First-principles data

Co6NiTi (space group Fm-3m, No. 225)
functional: PBEsol+SOC
calculated E_gap: 0.00 eV

Al2Ga2BP5 (space group Cm, No. 8)
functional: HSE06
calculated E_gap: 1.82 eV

Sc3AsTe2 (space group C2/c), (010) surface, 18.0 Å film
functional: optB88-vdW
calculated E_gap: 0.00 eV

SnZnMg2Se4 (space group I-42m, No. 121)
functional: SCAN+rVV10
calculated E_gap: 1.03 eV

Y2OsNiGe4 (space group Pm)
functional: HSE06
calculated E_gap: 0.00 eV

strontium tin oxide (SrSnO3) (space group Imma, No. 74)
functional: MGGAC
calculated E_gap: 3.07 eV
experiment: SrSnO3 (Pnma): band gap = 4.16 eV

IrCs4S4 (space group C2/m, No. 12)
functional: HSE06
remark: not the ground state
calculated E_gap: 0.91 eV

La5PSe4 (space group I4/mmm, No. 139), (001) face, 15.0 Å film
functional: HSE06
calculated E_gap: 0.00 eV

Bi2AgO3F (space group P2_1/m, No. 11), (010) face, 5.3 Å film
functional: LDA
calculated E_gap: 2.01 eV

Y2ScGaN4 (space group C2/m)
functional: HISS+SOC
calculated E_gap: 2.17 eV

NiNb5, thin film exposing the (010) face, about 13 Å thick ({110} on the underlying cubic axes), with Ta for the outermost Nb
functional: PBEsol
calculated E_gap: 0.00 eV

Fe2AsPSe2 (space group P2_1, No. 4)
functional: SOGGA11-X
calculated E_gap: 2.50 eV

Co3Ga4 (space group R-3m), (0001) surface, 12.8 Å film
functional: HSE06
calculated E_gap: 0.00 eV

ScLa4, thin film exposing the (110) face, about 8 Å thick ({100} on the underlying cubic axes), with Lu for the outermost La
functional: vdW-DF-cx
calculated E_gap: 0.00 eV

BaMgCuAs2 (space group I-4m2), (100) surface, 4.2 Å film
functional: WC
calculated E_gap: 0.00 eV

Co2RhLa6 (space group P-31m, No. 162), (11-20) face, 3.5 Å film
functional: r²SCAN
calculated E_gap: 0.00 eV

potassium tin tribromide (KSnBr3) (space group Cmcm, No. 63), (100) face, 6.4 Å film
functional: HSE06
calculated E_gap: 1.89 eV

NaRb2P (space group P6_3/mmc, No. 194), (10-10) face, 9.1 Å film
functional: BLYP
remark: doubtful: the gap is so narrow that the bands may be crossed or inverted
calculated E_gap: 0.08 eV

VZr2Te6 (space group C2/m, No. 12), two-dimensional crystal, 2 layers
functional: rVV10
calculated E_gap: 0.00 eV

lithium superoxide (LiO2) (space group Pbca, No. 61), (001) face, 7.4 Å film
functional: vdW-DF-cx
calculated E_gap: 0.46 eV

Au2Cu4Co2Ru (space group Immm, No. 71)
functional: PBEsol
calculated E_gap: 0.00 eV

ZnCu2SiSSe3 (space group Cm, No. 8), (010) face, 15.4 Å film
functional: HSE06
calculated E_gap: 2.11 eV

Ga3Co4Ta (space group I4/mmm, No. 139)
functional: HSE06
calculated E_gap: 0.00 eV

Zn2PAt (space group I-42d), (110) surface, 4.2 Å film
functional: HSE12
calculated E_gap: 3.37 eV